First-principles data

We ran HSE06 ΔSCF on r2SCAN geometries on the calcium–silicon complex (Ca_Ga–Si_Ga) in beta-gallium sesquioxide (charge 0, on the Ga site with 6 O at 1.94 to 2.07 Å and the Ga site with 4 O at 1.84 to 1.87 Å, atom: O with 1 Si at 1.61 Å, 1 Ga at 1.85 Å and 1 Ca at 2.23 Å, 1.6 Å from the defect) (remark: such values missed their lab check) and found that its core-level O 1s binding-energy shift (relative to the same site in the perfect crystal) is 0.45 eV and its core-level O 1s binding-energy shift (relative to the mean over O's sites in the perfect crystal) is 0.58 eV.